Calculated properties

Task: estimate the PBEsol result for zirconium silicon telluride (ZrSiTe) (space group P4/nmm).
Answer: resistivity at 300 K of a square wire 8 nm wide, with spin-orbit coupling 107.1 μΩ cm

Task: estimate the PBEsol result for TaMoSe2S2 (space group P-6m2).
Answer: resistivity at 300 K of a square wire 8 nm wide, with spin-orbit coupling 152 μΩ cm

Q: What does PBEsol give for Ta2MoS6 (space group Cm)?
A: The resistivity at 300 K of a square wire 8 nm wide, with spin-orbit coupling is 84.3 μΩ cm.

Q: What does PBEsol give for ScZrOs2 (space group Fm-3m)?
A: The resistivity at 300 K of a square wire 8 nm wide, with spin-orbit coupling is 20.6 μΩ cm.